DFT results

## Cs3RbTlBr5 in P1
MACE-MPA-0 (machine-learned potential) results
Voigt–Reuss–Hill shear modulus: 5.24 GPa
E_Hill: 13.44 GPa
highest phonon frequency at q = 0 for the cell used in the calculation: 83.61 cm^-1
ΔH_mix relative to Cs4TlBr5 (I4) and Rb4TlBr5 (I4): 2.661 meV/atom
Voigt-Reuss-Hill Poisson ratio ν_VRH: 0.282
polycrystalline longitudinal sound velocity: 2.107 km s⁻¹

## Se2F in C2/m
PET-MAD-S 1.6+D3(BJ) (machine-learned potential) results
Voigt–Reuss–Hill shear modulus: 10.86 GPa
E_Hill: 29.00 GPa
Voigt-Reuss-Hill Poisson ratio ν_VRH: 0.335

## Cr3V5 in R32
SevenNet-0 (machine-learned potential) results
Voigt–Reuss–Hill shear modulus: 43.50 GPa
E_Hill: 123.7 GPa
highest phonon frequency at q = 0 for the cell used in the calculation: 274.6 cm^-1
enthalpy of mixing ΔH_mix with respect to pure Pm-3n chromium and Pm-3n vanadium: -128.8 meV/atom
Voigt-Reuss-Hill Poisson ratio ν_VRH: 0.421
polycrystalline longitudinal sound velocity: 6.921 km s⁻¹

## ZnW2Se4 in Fd-3m
PET-MAD-S 1.6 (machine-learned potential) results
Voigt–Reuss–Hill shear modulus: 20.81 GPa
E_Hill: 58.51 GPa
elastic stiffness coefficient c11: 135.2 GPa
elastic stiffness coefficient c12: 87.82 GPa
elastic stiffness coefficient c44: 19.08 GPa
Voigt-Reuss-Hill Poisson ratio ν_VRH: 0.406